Calculated properties

rock-salt indium nitride (Fm-3m) by rev-vdW-DF2 => shear modulus (Hill average) 96.80 GPa, Young's modulus (Hill average) 241.3 GPa, energy relative to the wurtzite structure 176.1 meV/atom, Poisson's ratio (Hill average) 0.246, longitudinal speed of sound in a polycrystal 5.943 km/s, transverse speed of sound in a polycrystal 3.448 km/s
open-framework silicon (Si24) by r2SCAN+rVV10 (remark: doubtful) => shear modulus (Hill average) 51.43 GPa, Young's modulus (Hill average) 128.6 GPa, Poisson's ratio (Hill average) 0.250, Vickers hardness (empirical estimate) 7.767 GPa, longitudinal speed of sound in a polycrystal 8.455 km/s, transverse speed of sound in a polycrystal 4.879 km/s; vs expt.: Si (Fd-3m): shear modulus 64.1 GPa, Poisson's ratio 0.22 (298 K), microindentation hardness 1150 kgf/mm², or 11.28 GPa, longitudinal speed of sound 9 km/s (293 K), transverse speed of sound 5.34 km/s; Si (diamond cubic, Fd-3m): Young's modulus 179 GPa (298 K)
Ti4PtAl7 (Pmmm) by EAM (force field) => shear modulus (Hill average) 24.96 GPa, Young's modulus (Hill average) 67.06 GPa, Poisson's ratio (Hill average) 0.344, longitudinal speed of sound in a polycrystal 4.700 km/s, transverse speed of sound in a polycrystal 2.295 km/s, elastic Debye temperature 299.6 K
AuPO2 (R-3m) by MACE-MPA-0 (machine-learned potential) => shear modulus (Hill average) 25.74 GPa, Young's modulus (Hill average) 70.81 GPa, elastic constant C11 108.2 GPa, elastic constant C12 63.14 GPa, elastic constant C13 87.75 GPa, elastic constant C33 241.7 GPa
α-cesium lead iodide by SevenNet-0+D3(BJ) (machine-learned potential) => shear modulus (Hill average) 5.39 GPa, Young's modulus (Hill average) 14.63 GPa, elastic constant C11 39.50 GPa, elastic constant C12 5.83 GPa, elastic constant C44 1.88 GPa, Poisson's ratio (Hill average) 0.357
In2GaSb3 (P3m1) by PET-MAD-S 1.6 (machine-learned potential) => shear modulus (Hill average) 23.10 GPa, Young's modulus (Hill average) 59.00 GPa, elastic constant C11 78.25 GPa, elastic constant C12 28.13 GPa, elastic constant C13 24.47 GPa, elastic constant C33 86.98 GPa
Ti3V2N5 (R-3m) by PET-OMAD-S (machine-learned potential) => shear modulus (Hill average) 150.3 GPa, Young's modulus (Hill average) 381.0 GPa, elastic constant C11 461.4 GPa, elastic constant C12 158.2 GPa, elastic constant C13 201.6 GPa, elastic constant C33 411.0 GPa
CoPd2NiAl4 (I4mm) by SevenNet-l3i5 (machine-learned potential) => shear modulus (Hill average) 31.76 GPa, Young's modulus (Hill average) 89.00 GPa, elastic constant C11 216.0 GPa, elastic constant C12 91.98 GPa, elastic constant C13 138.7 GPa, elastic constant C33 182.8 GPa
Cu5HgSbO6 (P-31c) by SevenNet-0 (machine-learned potential) => shear modulus (Hill average) 20.22 GPa, Young's modulus (Hill average) 57.58 GPa, elastic constant C11 140.7 GPa, elastic constant C12 116.5 GPa, elastic constant C13 104.7 GPa, elastic constant C33 210.4 GPa
In5AlN5P (P3m1) by MACE-MPA-0 (machine-learned potential) => shear modulus (Hill average) 35.57 GPa, Young's modulus (Hill average) 96.22 GPa, elastic constant C11 158.4 GPa, elastic constant C12 74.28 GPa, elastic constant C13 79.90 GPa, elastic constant C33 201.2 GPa
CdPt7 (Fm-3m) by PET-OMat-S (machine-learned potential) => shear modulus (Hill average) 50.58 GPa, Young's modulus (Hill average) 140.8 GPa, elastic constant C11 257.9 GPa, elastic constant C12 196.0 GPa, elastic constant C44 70.35 GPa
antifluorite lithium telluride by PET-OMAD-S+D3(BJ) (machine-learned potential) => shear modulus (Hill average) 17.48 GPa, Young's modulus (Hill average) 44.81 GPa, elastic constant C11 51.68 GPa, elastic constant C12 25.45 GPa, elastic constant C44 21.19 GPa, Poisson's ratio (Hill average) 0.282